Formula, Space group, Case, Theory, Lattice strain Δd/d_0 of the (001) planes [%]
Sr2PbTi3O9, P4/mmm, -0.5% equibiaxial strain in (001), r2SCAN, 0.344
tetragonal BiOI, P4/nmm, +0.8% biaxial strain in the (001) plane, PBE+D3(BJ), -0.917
Ruddlesden–Popper Li2SrNb2O7, I4/mmm, +1% equibiaxial strain in (001), PBE, -1.281
rutile CoF2, -, -0.8% equibiaxial strain in (001), PBEsol, 0.748
epsilon-Ti2N, P42/mnm, -2.4% equibiaxial strain in (001), r2SCAN, 1.262
α-HgI2, -, -2.4% equibiaxial strain in (001), PBE+D3(BJ), 3.325
W3MoO12, P4, +2% biaxial strain in the (001) plane, PBEsol, -0.463
Mn3PtN, P-4m2, -2.4% equibiaxial strain in (001), PBEsol, 1.636